formula	case	theory	remark	quadrupole coupling C_Q of ⁶⁷Zn [MHz]	field-gradient asymmetry η
InGaZnO4 (amorphous, quench rate = 270 K/ps)	Zn atom (bonded to 4 O; 2.74 Å from the defect) at an O vacancy (charge +2; the missing O was bonded to 1 In, 1 Ga and 2 Zn; nearest metals Ga at 2.2 Å, In at 2.4 Å, Zn at 2.7 Å, Zn at 2.9 Å and Ga at 3.3 Å)	r2SCAN	such values missed their lab check; a learned potential made the glass	-30.3	0.81